1. hydroxylated monoclinic HfO2(001), with 7.6 bridging OH per nm², surface Hf atom (bonded to 6 O, and to As of the adsorbate; 1.1 Å below the adsorbate-free surface's top heavy atom) beside intact adsorbed AsH3, coverage 0.95 per nm²: r2SCAN+rVV10 shortest bond length Hf-O 1.98 Å, longest bond length Hf-O 2.23 Å, bond length Hf-As (to the adsorbate) 3.06 Å
2. NiSi(010) (Pnma, b < a and b < c) with 28.3 O atoms per nm² adsorbed on the clean surface, removal of one surface atom as Ni(g), cell area 1.13 nm²: RPBE//r2SCAN+rVV10 (remark: not checked against measurements; a rebuilt layer, which a real surface needn't reach; an upper bound; r2SCAN+rVV10's magnetism here may be an artefact; the starting surface has a lower form) removal energy (at the easiest site found, with any ligands taken from the surface) 4.10 eV
3. In/Hf(0001) (single adatom, B step, triangular microfacet): transition-state theory on RPBE with PBEsol's prefactor (remark: the same calculation in r2SCAN+rVV10 missed its lab check on barriers) rate per path of hopping on the terrace (25 °C) 2e+09 s⁻¹, rate per path of hopping on the terrace (100 °C) 8.2e+09 s⁻¹, rate per path of hopping on the terrace (250 °C) 4.2e+10 s⁻¹, rate per path of hopping on the terrace (400 °C) 1e+11 s⁻¹
4. reaction in which HF₂⁻, accompanied by NH₄⁺, splits the Si–N bond of the silicon nitride model fragment Si(NHSiH₃)₂(NH₂)-NHSiH₃ in an aqueous medium, 3 additional explicit water molecules, 1 M preassociated etchant, associative pathway: B3LYP-D4/C-PCM (remark: this method missed its lab check; probably overstates the barrier, as another protonated group would leave first; ωB97M-V's Si-N barriers are far below those from measured etch rates) Gibbs energy rise at 25 °C (between the two points that set ωB97M-V's barrier) 41.5 kJ/mol
5. ruthenium metal (P6₃/mmc, hexagonal), ordered alloy formed by replacing 1 out of every 16 Ru atoms with P, neutral Ru15P cell of symmetry Pm, in tension along [0001], other stresses relaxed: r²SCAN (remark: not checked against measurements; run without spin, though a magnetic state lies lower at the highest stress; the cell distorts with no load, and only one orientation of that was followed; earlier instabilities weren't tested; the pure host has one before its peak) ideal tensile strength (first peak of the true stress) 30.9 GPa, engineering tensile strain at the peak stress 10 %, change in the ideal tensile strength from the pure host's -32.0 %
6. gas-phase ligand exchange Hf(N(CH3)2)4 + Zn(C2H5)2 → Hf(N(CH3)2)3(C2H5) + Zn(N(CH3)2)(C2H5): collision-limit rate theory on ωB97M-V//ωB97X-D3(BJ) (remark: not checked against measurements; no saddle was found, and the real rate may be far lower) log10 of an upper bound on the rate constant in cm³ molecule⁻¹ s⁻¹ (100 °C, high-pressure limit) -18.8, log10 of an upper bound on the rate constant in cm³ molecule⁻¹ s⁻¹ (200 °C, high-pressure limit) -16.7, log10 of an upper bound on the rate constant in cm³ molecule⁻¹ s⁻¹ (300 °C, high-pressure limit) -15.2, log10 of an upper bound on the rate constant in cm³ molecule⁻¹ s⁻¹ (400 °C, high-pressure limit) -14.2
7. gaseous ScH(NEtMe)2, name: bis(ethylmethylamido)hydridoscandium: ωB97X-D3(BJ) zero-point energy 6.164 eV
8. N diffusion in Cu (bulk): RPBE (remark: the same calculation in r2SCAN missed its lab check) energy of the substitutional N above the most stable state of N there 0.69 eV, energy of the interstitial N above the most stable state of N there 0.00 eV